Within HSE06, Cu substituting for In near the a-HfO2/a-In3GaZn2O8 interface (at a depth of 0.6 Å in amorphous In3GaZn2O8 from interface 2, 6-fold coordinated by O) (remark: one site in one model; one charge is only metastable) is found to have a transition level above valence band of amorphous In3GaZn2O8 (-1/-2) of 3.52 eV, a transition level below conduction band of amorphous In3GaZn2O8 (-1/-2) of -1.26 eV, a transition level above valence band of amorphous HfO2 (-1/-2) of 3.51 eV and a transition level below conduction band of amorphous HfO2 (-1/-2) of 2.04 eV.